Crystal	Case	Theory	Remark	s-orbital spin population in the atom's PAW sphere [electrons]
low-density amorphous InGaZnO₄ (5.53 g/cm³)	H atom (neighbours In at 1.68 Å (which has 3 O); nearest O at 2.36 and 2.58 Å) at an O vacancy with one H 2.4 Å away (charge 0; as H on metal; the missing O was bonded to 2 In and 1 Zn; the metals nearest to the vacant site are In at 1.9 Å, In at 2.3 Å, Zn at 2.4 Å, In at 3.2 Å and Zn at 3.3 Å)	HSE06 on r2SCAN geometries	a learned potential made the glass; this form is never the stable one in HSE06	0.016